Computed values

[HISS] interstitial Si near the interface of Si4O5N2 on Si(001), 0.3 Å inward from interface 1 in amorphous Si4O5N2, bonded to 1 N + 3 Si at q = +2 and to 1 O + 2 Si at q = -2 (remark: one site in one model; one charge is only metastable; includes a wider rearrangement of the stack; a charge may be bound only by the small cell; the same calculation in HSE06 missed its lab check): thermodynamic charge-state transition energy (0/-1) from the top of the silicon valence band = 3.06 eV
[HISS] interstitial H in the HfO2/Si(001) interface region, 0.2 Å into the Si from interface 1, the upper (001) face of Si against HfO2, bonded to 1 O at charge +1, bonded to 2 Hf at charge -1 (remark: one site in one model; one charge is only metastable; its depth differs with its charge; the same calculation in HSE06 missed its lab check): thermodynamic charge-state transition energy (+1/-1) from the top of the silicon valence band = 1.67 eV
[TASK] O vacancy near the interface of HfO2/SiO2 on Si(001) (model 2), 2.0 Å deep in a-HfO2, measured from interface 3, the 2nd SiO2/HfO2 interface, 3-fold Hf-coordinated site (remark: one site in one model; one charge is only metastable; the glass itself may hold the carrier; the defect moves or rebonds away from this site; a lower structure may be missing; the same calculation in HSE06 missed its lab check): thermodynamic charge-state transition energy (+2/0) from the top of the silicon valence band = 1.74 eV
[HISS] O vacancy with added 2 Cl near the interface of SiO2 on Si(001) (model 2), 0.8 Å on the silicon side of interface no. 1 (remark: one site in one model; one charge is only metastable; includes a wider rearrangement of the stack; the same calculation in HSE06 missed its lab check): thermodynamic charge-state transition energy (+2/0) from the top of the silicon valence band = -0.78 eV, thermodynamic charge-state transition energy (+1/0) from the top of the silicon valence band = -1.75 eV, thermodynamic charge-state transition energy (0/-1) from the top of the silicon valence band = 3.07 eV